Calculated properties

r2SCAN-L gives Al4AsN2Sb (Pmm2) (-2% equibiaxial strain in (100)) a density of states within about 0.2 eV of the Fermi level of 0.250 states/eV per atom. TPSS predicts that YbPd2 (Fd-3m) has a density of states within about 0.2 eV of the Fermi level of 0.623 states/eV per atom. optPBE-vdW predicts that Pd5Re (Cmmm) (-1.2% equibiaxial strain in (001)) has a density of states within about 0.2 eV of the Fermi level of 1.014 states/eV per atom, an energy relative to the unstrained cell of 3.748 meV/atom and a mean in-plane stress, positive in tension of -3.307 GPa. vdW-DF2 predicts that Mn2SiV (P4/mmm) has a density of states within about 0.2 eV of the Fermi level of 0.786 states/eV per atom, a mean Fermi velocity of 2.263 10⁵ m/s, a spin polarisation near the Fermi level of -68.81 %, a largest spin moment on one atom of 0.607 μB, a magnetocrystalline anisotropy (positive for an easy axis) of 0.004 meV/atom and a magnetocrystalline anisotropy per volume (positive for an easy axis) of 0.060 MJ/m³. r2SCAN+rVV10 predicts that HfS3SnTe (P3m1) has a density of states within about 0.2 eV of the Fermi level of 0.218 states/eV per atom. vdW-DF2 gives Cr2Pd3Pt5 (Pm) (spin polarization neglected) a density of states within about 0.2 eV of the Fermi level of 1.185 states/eV per atom. r²SCAN predicts that LaOSc (P4/nmm) has a density of states within about 0.2 eV of the Fermi level of 0.859 states/eV per atom, a shear modulus (Hill average) of 22.73 GPa, a Young's modulus (Hill average) of 59.85 GPa, an elastic constant C11 of 92.66 GPa, an elastic constant C12 of 49.20 GPa and an elastic constant C13 of 28.76 GPa. BEEF-vdW predicts that Bi2SbTi (Cmc21) has a density of states within about 0.2 eV of the Fermi level of 0.563 states/eV per atom. rSCAN gives Mg2NbO3 (P-3m1) (lattice fixed to that of Mg2VO3) a density of states within about 0.2 eV of the Fermi level of 0.151 states/eV per atom. GGA-PBEsol predicts that AlNiPdTi (P-6m2) (-1% equibiaxial strain in (10-10)) (remark: doubtful: the differences between the cells may be largely numerical noise or rounding) has a density of states within about 0.2 eV of the Fermi level of 0.721 states/eV per atom. HSE12 gives HfZr3Mo2Si4 (Amm2) (+2% biaxial strain in the (001) plane, other dimensions held) a density of states within about 0.2 eV of the Fermi level of 0.255 states/eV per atom, an energy relative to the unstrained cell of 17.28 meV/atom and a mean in-plane stress, positive in tension of 7.821 GPa. r²SCAN gives FeMnPtTi (F-43m) (+0.75% equibiaxial strain in (001)) (remark: doubtful) a density of states within about 0.2 eV of the Fermi level of 0.464 states/eV per atom, a mean Fermi velocity of 3.004 10⁵ m/s, a spin polarisation near the Fermi level of 9.12 %, a largest spin moment on one atom of 3.745 μB, an orbital moment of the most magnetic element of 0.027 μB and an energy relative to the unstrained cell of 0.797 meV/atom. r²SCAN predicts that Nb6MgPd3 (Amm2) has a density of states within about 0.2 eV of the Fermi level of 0.734 states/eV per atom, a shear modulus (Hill average) of 54.10 GPa, a Young's modulus (Hill average) of 146.1 GPa, a Poisson's ratio (Hill average) of 0.350, a longitudinal speed of sound in a polycrystal of 5.176 km/s and a transverse speed of sound in a polycrystal of 2.486 km/s. DFT-LDA predicts that AuPd3Y2 (P4mm) (remark: doubtful) has a density of states within about 0.2 eV of the Fermi level of 0.424 states/eV per atom. MS1 predicts that AlTaW6 (R-3m) has a density of states within about 0.2 eV of the Fermi level of 0.595 states/eV per atom. GGA-PBEsol predicts that N2RuWZr (R3m) has a density of states within about 0.2 eV of the Fermi level of 0.459 states/eV per atom. GGA-PBEsol predicts that Co2Ta (Cmmm) has a density of states within about 0.2 eV of the Fermi level of 0.544 states/eV per atom. r²SCAN predicts that AgAl4Cu2 (R-3m) (lattice fixed to that of AgCu2Sn4) has a density of states within about 0.2 eV of the Fermi level of 0.324 states/eV per atom, an elastic constant C11 of 65.16 GPa, an elastic constant C12 of -12.06 GPa, an elastic constant C13 of -10.54 GPa, an elastic constant C33 of 47.52 GPa and an elastic constant C44 of -10.31 GPa. r2SCAN+SOC predicts that Ga5Ru4Zn (P4/mmm) has a density of states within about 0.2 eV of the Fermi level of 0.523 states/eV per atom. r²SCAN gives Co5CuRu (I4mm) a density of states within about 0.2 eV of the Fermi level of 0.851 states/eV per atom, a spin polarisation near the Fermi level of -34.26 % and a largest spin moment on one atom of 1.888 μB. SCAN+rVV10 predicts that Cr2Mn (C2/m) (+3% biaxial strain in the (010) plane) has a density of states within about 0.2 eV of the Fermi level of 1.164 states/eV per atom. rVV10 gives TaTiCo3Al3 (Pmm2) (remark: doubtful: the cells may be in different spin or electronic states, so their differences needn't come from the stated change) a density of states within about 0.2 eV of the Fermi level of 0.840 states/eV per atom. HSE gives WPt4 (I4/m) a density of states within about 0.2 eV of the Fermi level of 0.586 states/eV per atom. LDA (VWN) gives CeCoSi (P4/nmm) (ε_[001] = +1.5%, uniaxial) a density of states within about 0.2 eV of the Fermi level of 2.893 states/eV per atom and a largest spin moment on one atom of 0.000 μB.